DFT results

La2Ni5Cu5 (space group Amm2) was studied in optB88-vdW, where its DOS within ~0.4 eV of EF equals 0.534 states/eV per atom.

Within PBEsol, SrCu2Ge2 (space group I4/mmm) is found to have a DOS within ~0.4 eV of EF of 0.336 states/eV per atom.

Mg4AgAu3 (space group Im-3m) was studied in PBE+D4, where its DOS within ~0.4 eV of EF equals 0.277 states/eV per atom and its ΔE_mix vs. Pm-3m MgAu and Pm-3m MgAg equals -3.619 meV/atom.

Within rev-vdW-DF2, NbWS2Te2 (space group P-6m2) (remark: doubtful) is found to have a DOS within ~0.4 eV of EF of 0.532 states/eV per atom.